1. Si(100)-2×1 fully terminated by H–Si–Si–H dimers, reaction Si-H* + Si2Cl6 → Si-Cl* + SiH(SiCl3)Cl2 (ligand's swap with surface hydrogen; SiCl3 = trichlorosilyl), 1.18 nm² supercell: HSE06-D3(BJ)//r2SCAN+rVV10 with a ωB97M-V cluster correction (remark: not checked against measurements) E(pre-reaction complex) − E(surface) − E(gas-phase reactant) -0.68 eV, ΔE_rxn (separated reactants → separated products) -0.02 eV, ΔE (separated reactants → adsorbed products, before desorption) -0.54 eV, ΔE_des (gaseous product) 0.52 eV
2. OH-terminated α-cristobalite SiO2(101) with 4.9 OH nm⁻² as single silanols, reaction O-InMe2* + O → O-InMe(CH2)* + OH (hydrogen abstraction by a radical; following O-H* + InMe3 → O-InMe2* + CH4; the grafted In is bonded to one O and one OH of the surface), 1.63 nm² supercell: HSE06-D3(BJ)//r2SCAN+rVV10 (remark: not checked against measurements; no other adsorption site was searched) E(pre-reaction complex) − E(surface) − E(gas-phase reactant) -0.21 eV
3. otherwise H-terminated Si(110), reaction PH3(g) → PH2* + H* (dissociative adsorption) at two bonded surface atoms (bare Ge and bare Ge), 1.25 nm² surface cell: HSE06-D3(BJ)//r2SCAN+rVV10 with a CCSD(T) cluster correction (remark: not checked against measurements) adsorption energy before reaction, E(adsorbed) − E(separated) -0.91 eV, E(product) − E(separated reactants) -1.82 eV